We ran harmonic transition-state theory on RPBE//rev-vdW-DF2 on bond cleavage in H$_{2}$O$_{2}$* to yield OOH* and H* on Ir(111) with an acetylacetonate adlayer of 3.1 ligands nm⁻² (1.61 nm² cell, acac: acetylacetonate) (remark: the layer has a lower arrangement that the search missed; the search may have missed a lower arrangement of the layer; any barrier to entering the layer is left out) and found that its log10(s$_{r}$) at 300 °C, with s$_{r}$ the reactive sticking coefficient without blocking by the layer is -13.6.